First-principles data

With BLYP, we obtain for O substituting for S (next to 1 In, 1 Mg and 2 Sc) in MgScInS4 (space group Imma) (1 in 16) (remark: doubtful: it includes the strain energy of another functional's geometry) a ΔE_sub of -1.52 eV.
Calculations on a vanadium-on-Se substitution (site 2 of 2) in beta-SeO₂ (1 in every 8 substituted) with r²SCAN-L (remark: doubtful: it includes the strain energy of another functional's geometry) yield a ΔE_sub of -4.75 eV.
Calculations on Cd substituting for Ga in Y3NiIn2Ga3 (space group P31m) (1 in 9) with MACE-MPA-0 (machine-learned potential) yield a ΔE_sub of 0.51 eV.
Calculations on an In-on-Mg substitution (2-fold site) in BaMg₅Au₂ (space group #71) (1 in every 20 substituted) with DFT-PBEsol yield a ΔE_sub of -0.17 eV.